formula, theory, volume [Å³/atom]
B2 CoAl, DFT (PBE), 12